Simulation summary

## amorphous In-Ga-Zn oxide (In:Ga:Zn = 5:1:3), In atom (with a share of the trapped electrons; neighbours O at 2.09, 2.17, 2.28 and 2.35 Å; nearest metal In at 2.76 Å; 1.84 Å from the defect) at an O vacancy with one H 2.4 Å away (charge -1; as H on metal; the missing O was bonded to 2 In, 1 Ga and 1 Zn; the metals nearest to the vacant site are In at 1.5 Å, In at 1.8 Å, Zn at 2.6 Å, Ga at 2.9 Å and Zn at 3.7 Å)
LAK on r2SCAN geometries results
remark: such values missed their lab check, which had only other elements; a learned potential made the glass; it may ionize in a larger cell; metals trap two of the electrons, and in HSE06 such forms are almost never as stable as charge +1
¹¹⁵In nuclear quadrupole coupling constant (C_Q): -200 MHz
EFG asymmetry parameter η: 0.52

## SiH2I2* → SiHI2* + H* on a NiSi(111) slab (Ni/Si-terminated) with a preadsorbed EtCp coverage of 1.9 nm⁻², 1.54 nm² cell
rev-vdW-DF2 results
remark: not checked against measurements
ΔEr (each adsorbed species calculated separately): -1.11 eV

## In-Ga-O in the amorphous phase (In:Ga at. ratio 1:2), O atom (bonded to 2 In and 2 Ga; 3.92 Å from the defect) at interstitial H (charge -1; as a hydroxyl; nearest metals Ga at 2.4 Å, In at 2.8 Å, Ga at 2.9 Å, Ga at 3.1 Å and Ga at 3.4 Å)
LAK on r2SCAN geometries results
remark: such values missed their lab check; a learned potential made the glass; metals trap two of the electrons, and in HSE06 such forms are almost never as stable as charge +1
oxygen-17 quadrupolar coupling C_Q: 1.63 MHz

## NbSi2 (space group P6_222), vacancy-assisted Cu migration, on Si's site, paired with a vacancy of Si
PBEsol on r2SCAN geometries results
remark: the same calculation in r2SCAN missed its lab check
extrinsic diffusion activation energy (fixed vacancy concentration): 0.92 eV

## 4H-SiC (space group P63mc), Mg on Si's site next to S on C's site, 4H polytype, charge +1, spin 1/2, on the quasi-cubic site of C and the quasi-cubic site of Si, about C1 symmetry, nucleus: Mg with 4 C at 2.02 to 2.57 Å and 1 S at 2.36 Å, part of the defect, 2.1 Å from the atom with the most spin
r2SCAN on HSE06 geometries results
remark: rough, as it's sensitive to the k-mesh; the isotropic part lacks core polarization
isotropic hyperfine constant a(²⁵Mg): 4.49 MHz
axial component b of the ²⁵Mg hyperfine tensor (A∥ = A_iso + 2b): -3.54 MHz

## O vacancy near the interface of orthorhombic Hf0.5Zr0.5O2(100) on amorphous Al2O3, 2.8 Å into the orthorhombic Hf0.5Zr0.5O2 from interface 2, at a site bonded to 2 Hf + 2 Zr
HSE06 results
remark: one site in one model; this method missed its lab check
(+1/0) charge transition level above the a-Al2O3 VBM: 3.38 eV
EC − Et (+1/0, a-Al2O3): 2.06 eV
defect charge transition energy (0/-1) above the valence band edge of orthorhombic Hf0.5Zr0.5O2: 5.17 eV
(0/-1) CTL below the CBM of orthorhombic Hf0.5Zr0.5O2: 0.40 eV
(0/-1) charge transition level above the a-Al2O3 VBM: 4.63 eV
EC − Et (0/-1, a-Al2O3): 0.80 eV

## α-quartz SiO2 (space group P3_221), P_Si–Hf_Si, charge 0, spin 1/2, about C1 symmetry, nucleus: O with 1 Si at 1.62 Å and 1 P at 1.65 Å, 1.65 Å from the atom with the most spin
r2SCAN on HSE06 geometries results
remark: this charge is never the stable one; in a test radical the isotropic part was over 25% off the all-electron value
¹⁷O isotropic hyperfine coupling constant: -184 MHz
¹⁷O anisotropic hfi parameter (A∥ − a)/2: -22.0 MHz

## the reaction Mo((CH3)3CN)2(N(CH3)2)2* → Mo((CH3)3CN)2(N(CH3)2)* + N(CH3)2* on Mo(321) precovered with 3.0 N(CH3)2 per nm², 1.67 nm² cell
rev-vdW-DF2 results
remark: this method missed its lab check on clean surfaces' barriers; the program warned about an electronic state; an adsorbed state may be short-lived
activation energy (Ea) relative to the adsorbed reactant state: 1.02 eV

## amorphous mixed oxide of indium, gallium and zinc in the atomic proportions 1:3:2, O atom (bonded to 2 Ga and 1 Zn; 2.87 Å from the defect) at an O vacancy (charge 0; the missing O was bonded to 2 Ga and 2 Zn; nearest metals Zn at 1.5 Å, Ga at 1.5 Å, Zn at 2.3 Å, Ga at 2.3 Å and Ga at 3.5 Å)
LAK on r2SCAN geometries results
remark: such values missed their lab check; a learned potential made the glass
oxygen-17 quadrupolar coupling C_Q: 4.30 MHz

## amorphous In-Ga-Zn oxide (In:Ga:Zn = 2:1:3), O atom (neighbours Ga at 1.81 Å (which has 4 O), Zn at 2.05 Å (4 O), In at 2.16 Å (6 O)), defect-free, quenched sample 5, 1 eV broadening, energy scale calibrated to ZnO's measured peak
LAK with a full core hole on r2SCAN geometries results
remark: such values missed their lab check; a learned potential made the glass
photon energy at which the O K-edge absorption cross section first reaches 0.25 Mb: 531.63 eV
O K-edge XAS intensity-weighted average energy (IWAE, 528–548 eV): 538.35 eV
O K-edge NEXAFS peak position (1st of 2): 534.1 eV
absorption peak position E_peak at the O K edge (peak 2 of 2): 535.8 eV

## Al-doped polar orthorhombic Hf0.25Zr0.75O2 (Pca2₁) with Al on 6.25% of cation sites and charge-compensating vacancies on 1.56% of O sites, stress-free, one quasi-random Zr23Hf7Al2O63 cell, single domain, axis 1 the long one and 3 along the polarization as counted from fluorite
r2SCAN+rVV10 results
remark: not checked against measurements
stiffness tensor element c11: 323 GPa
stiffness tensor element c22: 388 GPa
stiffness tensor element c33: 396 GPa
stiffness tensor element c23: 132 GPa
stiffness tensor element c13: 99 GPa
stiffness tensor element c12: 127 GPa

## slab model of the tetragonal Hf0.5Zr0.5O2 (101) surface (P42/nmc, free-standing, 6 cation layers), indexed on a 3.6 × 3.6 × 5.2 Å cell, Hf and Zr in alternate planes, bare, doped with 1 N for O and 1 F for O per 45 Å² cell, dopants in the middle layers
one-shot HSE06 on r2SCAN+rVV10 orbitals and geometries results
remark: not checked against measurements; the doped film is only metastable
N solution energy with HF and NH3 as sources and H2O as sink: 1.794 eV per N

## rutile TiO2, Os_Ti defect, charge +1, spin 3/2, about D2h symmetry, nucleus: Os with 6 O at 1.94 to 1.96 Å, part of the defect and with the most spin
DD-PBE0 on HSE06 geometries results
∫(ρ↑ − ρ↓) dV over the atom's Voronoi cell: 1.928 electrons

## Al0.25Ga0.75N/Si3N4 heterostructure formed on the polar surfaces of Al0.25Ga0.75N, N atom (bonded to 2 Al at 1.84 to 1.96 Å and 2 Ga at 1.90 to 1.91 Å; 4.6 Å from the defect's centre; 1.3 Å into the Al0.25Ga0.75N from the interface at the N face (000-1) of Al0.25Ga0.75N) at an N vacancy (charge +2; spin moment 1 μB; 5.8 Å into the Al0.25Ga0.75N from the interface at the N face (000-1) of Al0.25Ga0.75N) in a stack
HSE06 ΔSCF results
remark: atoms' shifts narrowly missed their lab check; one small model of the interface; the mean of any spin-split line
ΔEB(N 1s) relative to the same atom in the defect-free system: 1.56 eV

## ZrSiO4 (space group I41/amd), P on Si's site next to P on Si's site, charge +1, spin 1/2, about Cs symmetry, nucleus: O with 1 P at 1.52 Å and 2 Zr at 2.27 to 2.34 Å, 2.27 Å from the atom with the most spin
HSE06 results
remark: this charge is never the stable one
¹⁷O isotropic hyperfine coupling constant: 7.12 MHz
¹⁷O anisotropic hfi parameter (A∥ − a)/2: -0.89 MHz
¹⁷O quadrupolar coupling constant CQ: -5.30 MHz
EFG asymmetry parameter η: 0.38
∫(ρ↑ − ρ↓) dV over the atom's Voronoi cell: 0.038 electrons
net s-electron spin within the atom's projector augmented-wave sphere: -0.001 electrons

## Ga-Zn-O in the amorphous phase (Ga:Zn at. ratio 1:5), O atom (bonded to 1 Ga and 3 Zn; 3.75 Å from the defect) at interstitial H (charge -1; as a hydroxyl; nearest metals Zn at 2.3 Å, Zn at 2.3 Å, Zn at 2.4 Å, Zn at 2.4 Å and Zn at 2.5 Å)
r²SCAN results
remark: such values missed their lab check; a learned potential made the glass; it may ionize in a larger cell; metals trap two of the electrons, and in HSE06 such forms are almost never as stable as charge +1; includes a lasting rearrangement of the glass
oxygen-17 quadrupolar coupling C_Q: 2.88 MHz
EFG asymmetry parameter η: 0.42

## gaseous Pd(NH2)(hfac), name: amido(hexafluoroacetylacetonato)palladium
ωB97M-V//ωB97X-D3(BJ) results
remark: not checked against measurements; spin-contaminated
negative-ion vertical detachment energy: 3.06 eV

## tetragonal KNbO3(001) thin film (space group P4mm) with iridium (001) top and bottom electrodes shorted together, 16 cation planes thick, ending in NbO2 below and KO above, fcc Ir strained to fit the film, abrupt single-domain model, polarized toward the top interface, planes counted from the interface that the polarization points away from
r2SCAN+rVV10 results
remark: not checked against measurements
local density of states at the Fermi energy in cation plane 13: 0.0041 per eV per cation
local density of states at the Fermi energy in cation plane 14: 0.00031 per eV per cation
local density of states at the Fermi energy in cation plane 15: 0.064 per eV per cation
local density of states at the Fermi energy in cation plane 16: 0.049 per eV per cation

## Gd-doped monoclinic Hf0.75Zr0.25O2 (P21/c) with Gd on 12.5% of cation sites and charge-compensating vacancies on 3.12% of O sites, stress-free, one quasi-random Hf21Zr7Gd4O62 cell
LDA results
remark: not checked against measurements
average high-frequency dielectric constant ε∞: 4.94

## reaction Ir(hfac)(CO)2(g) + 1/2 N2H4(g) → Ir(s) + 2 CF3CHO(g) + HCN(g) + 2 CO(g), hfac: hexafluoroacetylacetonate
RPBE//rev-vdW-DF2 results
remark: this method missed its lab check, putting depositions too far uphill
electronic contribution to the reaction energy: 2.69 eV
ΔrG at 200 °C, pi = 1 bar for every gas: -0.50 eV
ΔrG at 300 °C, pi = 1 bar for every gas: -1.09 eV
ΔrG at 400 °C, pi = 1 bar for every gas: -1.68 eV

## a free-standing (100) film of 6 cation layers cut from polar orthorhombic (Pca21) HfO2, polar axis c, bare
HSE06 on r2SCAN+rVV10 geometries results
remark: not checked against measurements; it may have no barrier to the lower form; only metastable
E_surf (mean of both faces): 1.52 J/m²
energy measured from that of the bulk P21/c monoclinic structure: 473.2 meV per cation
size of the vacuum-level shift from one face to the other: 0.00 eV

## NbC (space group Fm-3m), Rh_C defect
PBEsol on r2SCAN geometries results
remark: not checked against measurements; the ideal crystal is unstable in this method
solution energy of Rh relative to bulk Rh and diamond: 3.45 eV

## single Ru adatom on Ta(110) with Ge in a quarter of its top layer
r2SCAN+rVV10 results
remark: the clean slab's structure differs between functionals; the added element's arrangement is assumed
nearest-neighbor Ge distance at the lowest-energy site: 2.43 angstrom
height above the topmost atom of the clean surface at the most stable adsorption site: 1.20 angstrom
net atomic charge from Bader analysis at the most stable site: -0.95 e
magnitude of the adatom's Hirshfeld magnetic moment (spin only) at the lowest-energy site: 0.00 μB

## ZnSe, Va_Zn–Va_Se, in its lowest form at each charge
r²SCAN results
remark: not checked against measurements
trace of the relaxation volume tensor for q = -2, EF at the VBM: -40.3 Å^3
relaxation volume of the defect with charge -2, electron chemical potential at the CBM: -61.3 Å^3
change in formation energy per unit tensile biaxial strain in the (001) plane for charge state -2 with the Fermi level at the valence band maximum: 136 meV/%
minimum ∂E_form/∂ε over orientations, uniaxial tension along [110] with lateral relaxation, charge state -2, Fermi level at Ev: 44 meV/%
maximum strain derivative of the defect formation energy over orientations, uniaxial tension along [110], charge state -2, Fermi level at the VBM: 92 meV/%

## bilayer of GaSe-type Ga2SSe (Se-Ga-Ga-S from the bottom) on ZrS2 in AbC AbbA stacking, sites lettered from the bottom, anions in capitals, strained to a common lattice
rev-vdW-DF2 with spin-orbit coupling results
remark: not checked against measurements
valence band edge Ev relative to the upper vacuum level (at fractional position 0.21 along the line from Γ to K): -6.220 eV
share of the VBM partial charge density in layer 1 from the bottom: 12 %
share of the VBM partial charge density in layer 2 from the bottom: 88 %
EC(M) − E_vac,top: -5.638 eV
contribution of layer 1 from the bottom to the conduction band minimum: 99 %
contribution of layer 2 from the bottom to the conduction band minimum: 1 %

## Zr at the coincidence interface of Rh(111) with β-Si3N4(0001), one solute atom per 1.56 nm², matched at 25:3 surface cells, rotated by 30°, Si3N4 strained by 2% and 2%
r²SCAN results
remark: this method missed its lab check; an idealized interface, with no sites tried inside the Si3N4; the host has moments that may be an artifact; the fracture surfaces are metastable; includes a transfer of charge that parted faces wouldn't have
Rice-Wang change in cleavage work per impurity atom (negative when embrittling), impurity left on the Si3N4 side of the cleaved interface: 1.22 eV
solute effect on work of separation, ΔW_sep per unit area, solute on the Si3N4 cleavage surface: 0.13 J/m²

## gas-phase dissociation Fe(iPr-amd)2 → Fe(iPr-amd) + iPr-amd, iPr-amd: N,N'-diisopropylacetamidinato
PBE0-D3(BJ)//ωB97X-D3(BJ) results
remark: not checked against measurements; a ground state's spin is unsure
BDE(0 K): 4.21 eV

## RhSi (space group Pnma), Ge solute, rich limits set by the pure elements or spontaneous vacancies, ignoring other compounds
optB86b-vdW on r2SCAN geometries results
remark: the same calculation in r2SCAN missed its lab check
Rh-rich equilibrium activation enthalpy of diffusion via V_Si, with its most stable site as the zero of energy: 2.43 eV
Si-rich equilibrium activation enthalpy of diffusion via V_Si, with its most stable site as the zero of energy: 4.00 eV

## In at the coincidence interface of Cu(111) with Al-terminated wurtzite AlN(0001), one solute atom per 0.72 nm², matched at 13:9 surface cells, rotated by 13.9°, AlN strained by -2.2% and -2.2%
r²SCAN results
remark: this method missed its lab check; an idealized interface, with no sites tried inside the AlN; the conductor would break within itself first; includes a transfer of charge that parted faces wouldn't have
Rice-Wang change in cleavage work per impurity atom (negative when embrittling), impurity left on the AlN side of the cleaved interface: -0.47 eV
solute effect on work of separation, ΔW_sep per unit area, solute on the AlN cleavage surface: -0.10 J/m²

## hydroxylated cubic bixbyite In2O3(111) (3.4 bridging OH/nm²), surface In atom (bonded to 5 O, and to N of the adsorbate; 1.6 Å below the adsorbate-free surface's top heavy atom) beside reacted Hf(NMe2)4 (turned into C8H25HfN4 (with H from the slab, on In and O)), coverage 0.56 per nm²
r2SCAN+rVV10 results
remark: other products may be lower
minimum bond distance r_min(In–O): 2.12 angstrom
longest In–O bond length: 2.30 angstrom
In–N bond length to the adsorbate: 2.32 angstrom

## TiN(001)/a-HfO2/TiN(001) stack, interstitial O (1.9 Å into the amorphous HfO2 from the electrode's outer plane; nearest its centre are O at 0.0 Å, Hf at 2.0 Å and Ti at 2.0 Å) in a stack
PBEsol on r2SCAN geometries results
remark: atoms' shifts narrowly missed their lab check; one small model of the interface; the stack has a lower, rebuilt form; includes a wider rearrangement of the stack; atoms move off their sites
average initial-state Ti 2p BE shift due to the defect for 2 atoms 3.5 Å from its center: 0.04 eV
initial-state O 1s binding energy shift due to the defect, for a single atom 3.5 Å from the defect centre: -0.12 eV

## TSA/clean AlN(10-10), coverage 1.08 per nm², intact
ωB97M-V//r2SCAN+rVV10 results
remark: not checked against measurements; at best metastable, as a reacted form is lower in r2SCAN+rVV10
adsorption energy, negative when adsorption is favourable: -1.31 eV